crystal  case  functional  remark  result
abstraction RhCl3(g) + H(g) → RhCl2(g) + HCl(g)  -  ωB97X-D3(BJ)  a ground state's spin is unsure  d(Rh-Cl) for the reacting bond of reactant 1 2.16 Å; Mayer bond order of the first reactant's reacting rhodium–chlorine bond 1.09; Rh partial charge in the first reactant (Hirshfeld scheme) 0.47 e
abstraction RhCl(CO)$_{2}$(g) + H(g) → Rh(CO)$_{2}$(g) + HCl(g)  -  ωB97X-D3(BJ)  -  d(Rh-Cl) for the reacting bond of reactant 1 2.24 Å; Mayer bond order of the first reactant's reacting rhodium–chlorine bond 0.84; Rh partial charge in the first reactant (Hirshfeld scheme) 0.27 e
the gas-phase silylation RhCl(CO)2 + SiH2Cl2 → Rh(SiHCl2)(CO)2 + HCl  -  ωB97X-D3(BJ)  -  d(Rh-Cl) for the reacting bond of reactant 1 2.24 Å; Mayer bond order of the first reactant's reacting rhodium–chlorine bond 0.84; Rh partial charge in the first reactant (Hirshfeld scheme) 0.27 e; length of the hydrogen–silicon bond that reacts in the second reactant 1.47 Å; Mayer bond index for the H-Si bond that reacts in the second reactant 0.94
the gas-phase protolysis RhCl(CO)2 + CH3OH → Rh(CH3O)(CO)2 + HCl  -  ωB97X-D3(BJ)  -  d(Rh-Cl) for the reacting bond of reactant 1 2.24 Å; Mayer bond order of the first reactant's reacting rhodium–chlorine bond 0.84; Rh partial charge in the first reactant (Hirshfeld scheme) 0.27 e; length of the hydrogen–oxygen bond that reacts in the second reactant 0.96 Å; Mayer bond index for the H-O bond that reacts in the second reactant 0.98
the gas-phase insertion RhCl(CO)2 + SiCl2 → Rh(SiCl3)(CO)2  -  ωB97X-D3(BJ)  -  r_Rh–Cl (broken bond, product geometry) 3.82 Å; MBO of the broken Rh–Cl bond in the product 0.03; product Rh-Si bond length (bond formed by the reaction) 2.24 Å; Mayer bond order (MBO) of the newly formed Rh–Si bond in the product 0.88; product Si-Cl bond length (bond formed by the reaction) 2.03 Å; Mayer bond order (MBO) of the newly formed Si–Cl bond in the product 1.21
prereactive complex in the gas-phase abstraction reaction of RhCl(PF3)2 with CH3 forming Rh(PF3)2 and CH3Cl  S = 1/2  ωB97X-D3(BJ)  -  scissile Rh–Cl bond distance 2.33 Å; rhodium-chlorine bond order from Mayer analysis for the bond that the reaction breaks 0.78; d(C–Cl) for the bond formed by the reaction 3.11 Å; Mayer bond order of the new C–Cl bond made by the reaction 0.00
insertion RhCl(PF3)2(g) + SiF2(g) → Rh(SiClF2)(PF3)2(g)  -  ωB97X-D3(BJ)  the bond is only partly broken in the product  r_Rh–Cl (broken bond, product geometry) 2.49 Å; MBO of the broken Rh–Cl bond in the product 0.40; product Rh-Si bond length (bond formed by the reaction) 2.24 Å; Mayer bond order (MBO) of the newly formed Rh–Si bond in the product 0.96; product Si-Cl bond length (bond formed by the reaction) 2.16 Å; Mayer bond order (MBO) of the newly formed Si–Cl bond in the product 0.87
product-side complex on the gas-phase ligand-exchange pathway from RhCl(PF3)2 + Al(CH3)3 to Rh(CH3)(PF3)2 + Al(CH3)2Cl  S = 0  ωB97X-D3(BJ)  -  scissile Rh–Cl bond distance 3.73 Å; rhodium-chlorine bond order from Mayer analysis for the bond that the reaction breaks 0.00; scissile Al–C bond distance 3.01 Å; aluminum-carbon bond order from Mayer analysis for the bond that the reaction breaks 0.06; d(Rh–C) for the bond formed by the reaction 2.10 Å; Mayer bond order of the new Rh–C bond made by the reaction 0.91
intermediate species in the vapor-phase ligand exchange of RhCl3 with Al(CH3)3 producing Rh(CH3)Cl2 and Al(CH3)2Cl  singlet state, off-pathway, with both old and new bonds present  ωB97X-D3(BJ)  -  scissile Rh–Cl bond distance 2.27 Å; rhodium-chlorine bond order from Mayer analysis for the bond that the reaction breaks 0.83; scissile Al–C bond distance 2.05 Å; aluminum-carbon bond order from Mayer analysis for the bond that the reaction breaks 0.62; d(Rh–C) for the bond formed by the reaction 2.25 Å; Mayer bond order of the new Rh–C bond made by the reaction 0.56
gaseous RhCl(CO)3⁻  doublet, anion of: tricarbonylchlororhodium  ωB97X-D3(BJ)  -  distance between Rh and Cl 2.465 Å; minimum center–ligand bond length r(Rh–C) 1.864 Å; longest Rh–C distance from the central atom to a ligand 1.925 Å; smallest angle subtended at rhodium by two bonded carbon atoms 95 degrees; θ$_{max}$(C–Rh–C) 143 degrees; C-Rh-Cl bond angle (min.) 94 degrees
the gas-phase protolysis RhCl(CO)2 + HCOOH → Rh(HCOO)(CO)2 + HCl  -  ωB97X-D3(BJ)  -  d(Rh-Cl) for the reacting bond of reactant 1 2.24 Å; Mayer bond order of the first reactant's reacting rhodium–chlorine bond 0.84; Rh partial charge in the first reactant (Hirshfeld scheme) 0.27 e; length of the hydrogen–oxygen bond that reacts in the second reactant 0.97 Å; Mayer bond index for the H-O bond that reacts in the second reactant 0.95
prereactive complex in the gas-phase abstraction reaction of RhCl(PF3)2 with SiCl3 forming Rh(PF3)2 and SiCl4  S = 1/2  ωB97X-D3(BJ)  -  scissile Rh–Cl bond distance 2.27 Å; rhodium-chlorine bond order from Mayer analysis for the bond that the reaction breaks 1.01; d(Si–Cl) for the bond formed by the reaction 3.21 Å; Mayer bond order of the new Si–Cl bond made by the reaction 0.00
the reactant complex of the gas-phase protolysis RhCl(CO)2 + HI → RhI(CO)2 + HCl  singlet  ωB97X-D3(BJ)  -  scissile Rh–Cl bond distance 2.32 Å; rhodium-chlorine bond order from Mayer analysis for the bond that the reaction breaks 0.69; scissile H–I bond distance 1.62 Å; hydrogen-iodine bond order from Mayer analysis for the bond that the reaction breaks 0.93; d(Rh–I) for the bond formed by the reaction 2.65 Å; Mayer bond order of the new Rh–I bond made by the reaction 0.50
the reactant complex of the gas-phase ligand exchange RhCl3 + AlI3 → RhCl2I + AlClI2  singlet  ωB97X-D3(BJ)  -  scissile Rh–Cl bond distance 2.19 Å; rhodium-chlorine bond order from Mayer analysis for the bond that the reaction breaks 0.90; scissile Al–I bond distance 2.45 Å; aluminum-iodine bond order from Mayer analysis for the bond that the reaction breaks 1.21; d(Rh–I) for the bond formed by the reaction 4.30 Å; Mayer bond order of the new Rh–I bond made by the reaction 0.00
exchange reaction RhCl(PF3)2(g) + AlH3(g) → RhH(PF3)2(g) + AlH2Cl(g)  -  ωB97X-D3(BJ)  -  d(Rh-Cl) for the reacting bond of reactant 1 2.26 Å; Mayer bond order of the first reactant's reacting rhodium–chlorine bond 0.86; Rh partial charge in the first reactant (Hirshfeld scheme) 0.13 e; length of the aluminum–hydrogen bond that reacts in the second reactant 1.59 Å; Mayer bond index for the Al-H bond that reacts in the second reactant 0.95; Hirshfeld (stockholder) charge of aluminum in the second reactant 0.49 e
encounter complex in the gas-phase protolytic reaction of RhCl3 with HI yielding RhCl2I and HCl  S = 0  ωB97X-D3(BJ)  -  scissile Rh–Cl bond distance 2.19 Å; rhodium-chlorine bond order from Mayer analysis for the bond that the reaction breaks 1.05; scissile H–I bond distance 1.61 Å; hydrogen-iodine bond order from Mayer analysis for the bond that the reaction breaks 0.96; d(Rh–I) for the bond formed by the reaction 2.68 Å; Mayer bond order of the new Rh–I bond made by the reaction 0.55
protonolysis reaction Rh(CH$_{2}$CHCH$_{2}$)(CO)$_{2}$(g) + HCl(g) → RhCl(CO)$_{2}$(g) + CH$_{3}$CHCH$_{2}$(g)  -  ωB97X-D3(BJ)  -  interatomic distance R(Rh-Cl) of the newly created bond in the first product 2.24 Å; Mayer bond order between the newly bonded Rh and Cl atoms in the first product 0.84; Rh Hirshfeld charge (first product) 0.27 e; length of the new hydrogen–carbon bond in the second reaction product 1.10 Å; H–C Mayer bond order in the second product (new bond) 0.96
intermediate local minimum on the gas-phase silylation path from RhCl(CO)$_{2}$ + SiH$_{4}$ to Rh(SiH$_{3}$)(CO)$_{2}$ + HCl  singlet, whose only reacting bonds are the old Rh-Cl and the new Rh-Si, off the path  ωB97X-D3(BJ)  -  scissile Rh–Cl bond distance 2.33 Å; rhodium-chlorine bond order from Mayer analysis for the bond that the reaction breaks 0.89; scissile H–Si bond distance 1.99 Å; hydrogen-silicon bond order from Mayer analysis for the bond that the reaction breaks 0.22; d(Rh–Si) for the bond formed by the reaction 2.32 Å; Mayer bond order of the new Rh–Si bond made by the reaction 0.93
the gas-phase abstraction RhCl(CO)2 + SiH3 → Rh(CO)2 + SiH3Cl  -  ωB97X-D3(BJ)  -  d(Rh-Cl) for the reacting bond of reactant 1 2.24 Å; Mayer bond order of the first reactant's reacting rhodium–chlorine bond 0.84; Rh partial charge in the first reactant (Hirshfeld scheme) 0.27 e
activated complex in the gas-phase protolytic reaction between RhCl(PF3)2 and N2H4 that yields Rh(NH2NH)(PF3)2 and HCl  singlet pathway, elementary step 1 of 2  ωB97X-D3(BJ)  -  scissile Rh–Cl bond distance 3.36 Å; rhodium-chlorine bond order from Mayer analysis for the bond that the reaction breaks 0.13; scissile H–N bond distance 1.05 Å; hydrogen-nitrogen bond order from Mayer analysis for the bond that the reaction breaks 0.82; d(Rh–N) for the bond formed by the reaction 2.07 Å; Mayer bond order of the new Rh–N bond made by the reaction 1.04
reactant complex of the gas-phase ligand exchange RhCl(CO)2 + Al(N(CH3)2)3 → Rh(N(CH3)2)(CO)2 + Al(N(CH3)2)2Cl  spin multiplicity 1  ωB97X-D3(BJ)  -  scissile Rh–Cl bond distance 2.32 Å; rhodium-chlorine bond order from Mayer analysis for the bond that the reaction breaks 0.81; scissile Al–N bond distance 1.88 Å; aluminum-nitrogen bond order from Mayer analysis for the bond that the reaction breaks 0.76; d(Rh–N) for the bond formed by the reaction 2.14 Å; Mayer bond order of the new Rh–N bond made by the reaction 0.34
intermediate local minimum on the potential energy surface of the gas-phase protolysis RhCl(PF3)2 + N2H4 → Rh(NH2NH)(PF3)2 + HCl  S = 0, reacting bonds present: only the original H-N and the newly formed Rh-N  ωB97X-D3(BJ)  -  scissile Rh–Cl bond distance 3.90 Å; rhodium-chlorine bond order from Mayer analysis for the bond that the reaction breaks 0.06; scissile H–N bond distance 1.06 Å; hydrogen-nitrogen bond order from Mayer analysis for the bond that the reaction breaks 0.80; d(Rh–N) for the bond formed by the reaction 2.06 Å; Mayer bond order of the new Rh–N bond made by the reaction 1.10
pre-reaction complex of the gas-phase silylation RhCl(CO)$_{2}$ + Si$_{2}$Cl$_{6}$ → Rh(SiCl$_{3}$)(CO)$_{2}$ + SiCl$_{4}$  spin multiplicity 1  ωB97X-D3(BJ)  -  scissile Rh–Cl bond distance 2.32 Å; rhodium-chlorine bond order from Mayer analysis for the bond that the reaction breaks 0.63; length of the silicon–silicon bond that breaks during the reaction 2.33 Å; Si–Si Mayer bond order (breaking bond) 0.90; d(Rh–Si) for the bond formed by the reaction 3.63 Å; Mayer bond order of the new Rh–Si bond made by the reaction 0.00
bimolecular gas-phase exchange RhCl(CO)$_{2}$ + Zn(C$_{2}$H$_{5}$)$_{2}$ → Rh(C$_{2}$H$_{5}$)(CO)$_{2}$ + Zn(C$_{2}$H$_{5}$)Cl  -  ωB97X-D3(BJ)  -  d(Rh-Cl) for the reacting bond of reactant 1 2.24 Å; Mayer bond order of the first reactant's reacting rhodium–chlorine bond 0.84; Rh partial charge in the first reactant (Hirshfeld scheme) 0.27 e; length of the zinc–carbon bond that reacts in the second reactant 1.96 Å; Mayer bond index for the Zn-C bond that reacts in the second reactant 0.97; Hirshfeld (stockholder) charge of zinc in the second reactant 0.48 e